First-principles data

formula  space group  system  theory  remark  substitution energy [eV]
magnesium heptaboride (MgB7)  Imma, orthorhombic  Ba-on-Mg substitution (Ba(Mg)) (12-fold site), 1 in 4  r2SCAN  -  7.85
Ti3Ta2NbRu6  P-3m1, trigonal  Zr-on-Ta substitution (Zr(Ta)), 1 in 8  PET-OMAD-S (machine-learned potential)  -  -0.55
SrHOBr  C2/m, monoclinic  S-on-O substitution (S(O)), 1 in 8  PBEsol  -  3.06
Cr23C6  Fm-3m, cubic  Ga-on-Cr substitution (Ga(Cr)) (4-fold site), 1 in 23  HSE06  -  -0.75
LuCo2Ge2  I4/mmm, tetragonal  In-on-Ge substitution (In(Ge)), 1 in 10  r2SCAN+SOC  -  1.72
magnesium orthogermanate (Mg2GeO4)  Fd-3m, cubic  In-on-Ge substitution (In(Ge)), 1 in 8  MACE-MPA-0+D3(BJ) (machine-learned potential)  -  1.44
rhombohedral bismuth selenide  R-3m, rhombohedral  K-on-Bi substitution (K(Bi)), 1 in 14  r2SCAN+D3(BJ)-ATM  -  0.15
HfCrFeAl  F-43m  Os substituting for Fe, 1 in 8  r2SCAN+rVV10  doubtful  -1.08
zinc germanate (Zn2GeO4)  R-3, rhombohedral  Bi-on-Ge substitution (Bi(Ge)), 1 in 6  OFR2  doubtful: it includes the strain energy of another functional's geometry  3.44
Ni3InC  R-3m, rhombohedral  N-on-C substitution (N(C)), 1 in 7  PBEsol  -  -0.40
pyrite-type zinc peroxide  -  B at the Zn position, 1 in 8  r2SCAN  -  0.41
Rh3CuGa4  C2/m  Mn substituting for Rh (12-fold site), 1 in 12  r2SCAN  -  0.99
Ni2In3  P-3m1, trigonal  Zr-on-In substitution (Zr(In)) (11-fold site), 1 in 27  PBEsol  doubtful  -0.25
Ba3MgO  Pm-3m  Sn substituting for Mg, 1 in 8  PET-OMAD-S (machine-learned potential)  -  -1.86
KNaCu2Te2  P-3m1, trigonal  Sb-on-Te substitution (Sb(Te)), 1 in 8  r2SCAN  -  1.25
AlB2-type yttrium diboride  -  Cr-on-Y substitution (Cr(Y)), 1 in 8  LDA  doubtful: it includes the strain energy of another functional's geometry  1.79
CoNi7Si2Ge2  Pm, monoclinic  Fe-on-Ni substitution (Fe(Ni)) (next to 1 Co, 1 Ge, 7 Ni and 4 Si), 1 in 14  optB88-vdW  doubtful: it includes the strain energy of another functional's geometry  0.46
TaNb3Al12  P2/m, monoclinic  Ni-on-Al substitution (Ni(Al)) (site 1 of 6), 1 in 24  r2SCAN  -  1.12
Ti5Ta3C4  R3m, rhombohedral  Hf-on-Ti substitution (Hf(Ti)) (site 1 of 3), 1 in 20  r2SCAN-L  doubtful: it includes the strain energy of another functional's geometry  0.13
TaIr  Pmma, orthorhombic  Pt-on-Ir substitution (Pt(Ir)) (site 2 of 2), 1 in 12  PBEsol  -  -0.23
Sc2Pd4ZnIn  R-3m, rhombohedral  Ta-on-Sc substitution (Ta(Sc)), 1 in 8  r2SCAN+SOC  doubtful: it includes the strain energy of another functional's geometry  1.93
CaSi3  I4/mmm, tetragonal  Mg-on-Ca substitution (Mg(Ca)) (17-fold site), 1 in 16  r2SCAN  -  1.96
HfNiCuIn  P-3m1, trigonal  Sc-on-Hf substitution (Sc(Hf)), 1 in 8  PET-MAD-S 1.6 (machine-learned potential)  -  -0.26
Ag5Cu  Amm2  Pt substituting for Cu, 1 in 6  PBEsol  -  -0.42